Calculated properties

Crystal & Space group & System & Functional & Remark & ¹⁷O A-tensor eigenvalue of smallest magnitude [MHz] & ¹⁷O A-tensor eigenvalue of intermediate magnitude [MHz] & Oxygen-17 hyperfine interaction tensor eigenvalue farthest from zero [MHz] & Core-polarization contribution to the ¹⁷O isotropic hyperfine coupling constant [MHz] \\
\hline
monoclinic zirconium(IV) oxide & - & $\mathrm{Au_{Zr}}$, charge 0, spin 1/2, about C1 symmetry, nucleus: O with 1 Au at 1.98 Å and 2 Zr at 2.11 to 2.16 Å, 2.78 Å from the atom with the most spin & HSE06 & this charge is never the stable one & -2.23 & -2.32 & -12.3 & 2.58 \\
α-aluminum(III) oxide & R-3c, #167 & $\mathrm{Ta_{Al}}$, charge -1, spin 3/2, about C3 symmetry, nucleus: O with 4 Al at 1.85 to 2.00 Å, 3.23 Å from the atom with the most spin, mean of 3 alike & HSE06 & - & -1.34 & -1.44 & -2.93 & 0.19 \\
baddeleyite-type hafnium(IV) oxide & - & $\mathrm{Mg_{Hf}}$-$\mathrm{Ti_{Hf}}$ associate, charge -1, spin 1/2, about C1 symmetry, nucleus: O with 2 Hf at 2.01 to 2.02 Å and 1 Mg at 2.09 Å, 2.7 Å from the atom with the most spin & HSE06 & this charge is never the stable one & -0.07 & 0.13 & -22.7 & 6.20 \\
HfZrO4 & Pc & Mg on Hf's site next to Y on Hf's site, polar orthorhombic phase, Hf and Zr in alternate (001) planes, charge 0, spin 1/2, about C1 symmetry, nucleus: O with 2 Zr at 2.09 to 2.10 Å, 1 O at 2.17 Å and 1 Hf at 2.63 Å, with the most spin & HSE06 & a lower, rearranged state exists & 50.0 & 51.3 & -240 & 84.0 \\
beta-gallium sesquioxide & C2/m, #12 & $\mathrm{S_{O}}$, charge +3, spin 1/2, on the O site with 3 Ga at a mean 1.91 Å, about C1 symmetry, nucleus: O with 3 Ga at 1.86 to 1.98 Å, 2.7 Å from the atom with the most spin & HSE06 & this charge is never the stable one & -4.94 & -5.05 & -41.0 & 9.89 \\
rutile titanium(IV) oxide & - & $\mathrm{Co_{Ti}}$, charge +2, spin 3/2, about Cs symmetry, nucleus: O with 3 Ti at 1.91 to 2.01 Å, 4.36 Å from the atom with the most spin, mean of 2 alike & HSE06 & a lower, rearranged state exists & -0.10 & -0.15 & -3.19 & 0.75 \\
α-quartz silicon(IV) oxide & P3$_{2}$21, #154 & $\mathrm{Ga_{Si}}$-$\mathrm{Ge_{Si}}$ associate, charge +1, spin 1, about C1 symmetry, nucleus: O with 1 Si at 1.61 Å and 1 Ga at 1.74 Å, 2.82 Å from the atom with the most spin & HSE06 & - & 3.62 & -3.65 & -10.8 & 5.75 \\
cubic yttrium sesquioxide & - & $\mathrm{Al_{Y}}$-$\mathrm{V_{O}}$ associate, charge +1, spin 1/2, on the Y site with 6 O at a mean 2.28 Å, about C1 symmetry, nucleus: O with 1 Al at 1.88 Å and 3 Y at 2.39 to 2.55 Å, 4.38 Å from the atom with the most spin & HSE06 & - & -10.6 & -10.8 & -15.9 & 1.03 \\
wurtzite ZnO & P63mc & Cu on Zn's site next to S on O's site, charge +2, spin 1/2, about C1 symmetry, nucleus: O with 4 Zn at 1.94 to 1.99 Å, 5.43 Å from the atom with the most spin & HSE06 & - & -3.81 & -3.83 & -9.32 & 1.45 \\
rutile SnO2 & P42/mnm & Ir on Sn's site, charge +1, spin 1, about D2h symmetry, nucleus: O with 1 Ir at 1.94 Å and 2 Sn at 2.15 Å, 1.94 Å from the atom with the most spin, mean of 2 alike & HSE06 & - & -1.39 & 8.16 & -21.9 & 9.70 \\
sinoite (disilicon dinitride oxide) & - & $\mathrm{B_{Si}}$-$\mathrm{O_{N}}$ associate, charge -1, spin 1/2, about C1 symmetry, nucleus: O with 2 Si at 1.62 to 1.63 Å, part of the defect, 2.8 Å from the atom with the most spin & HSE06 & this charge is never the stable one & -0.15 & 0.47 & 0.55 & 0.00 \\
magnesium monoxide & - & $\mathrm{Tc_{Mg}}$, charge +1, spin 1, about D4h symmetry, nucleus: O with 1 Tc at 2.05 Å and 5 Mg at 2.14 to 2.19 Å, 2.05 Å from the atom with the most spin, mean of 2 alike & HSE06 & - & -6.23 & -6.23 & 6.41 & 5.17 \\
hexagonal La2O3 & P-3m1 & Y on La's site next to a vacancy of O, charge -1, spin 1/2, on the O site with 6 La at a mean 2.73 Å, about C1 symmetry, nucleus: O with 1 Y at 2.29 Å and 3 La at 2.31 to 2.35 Å, 4.56 Å from the atom with the most spin & HSE06 & this charge is never the stable one; the defect's images may have set the spin's place & 1.07 & 1.14 & -9.51 & 2.49 \\
zircon-type hafnium(IV) silicate & - & $\mathrm{F_{O}}$-$\mathrm{V_{O}}$ associate, charge 0, spin 1/2, about Cs symmetry, nucleus: O with 1 Si at 1.63 Å and 2 Hf at 2.13 to 2.24 Å, 2.97 Å from the atom with the most spin & HSE06 & this charge is never the stable one & -5.62 & -5.70 & -9.40 & 0.66 \\